Simulation summary

Calculations on NaLiPdSe2 [Cmc21] with r2SCAN shifted to the HSE06 gap yield an index of refraction for a-polarized light (589 nm) of 4.80, a refractive index along the b axis at 589 nm of 3.29 and a refractive index n in the crystallographic c direction at λ = 589 nm of 3.50.
With r2SCAN shifted to the HSE06 gap, we obtain for K₃FeNp₂O₉ [P3̄m1] a refractive index at 589 nm (E ⊥ c) of 2.38 and a refractive index n in the crystallographic c direction at λ = 589 nm of 2.41.
Calculations on RbCuRuCl₆ [C2] with r2SCAN+rVV10 shifted to the HSE06 gap yield a refractive index along the b axis at 589 nm of 0.70, an index of refraction for a-polarized light (589 nm) of 0.42 and a refractive index n for 589 nm light polarised normal to (001) of 1.85.
Calculations on C₁₂H₁₈O₄ [Cc] with r2SCAN+rVV10 shifted to the HSE06 gap yield a refractive index at 589 nm in a direction 56° from the a axis of 1.59, a refractive index along the b axis at 589 nm of 1.70 and a refractive index at 589 nm at 30° to the c axis of 1.71.